## Zn5PbS4Te2 (Cm)
PBEsol results
remark: doubtful
directionally averaged hole effective mass (harmonic mean): 0.494 m_0